Calculated properties

Task: estimate the GGA-PBE result for WGeSiO6 (space group P2) (+1.5% uniaxial strain along [001]).
Answer: energy relative to the unstrained cell 0.379 meV/atom and uniaxial stress, positive in tension 0.605 GPa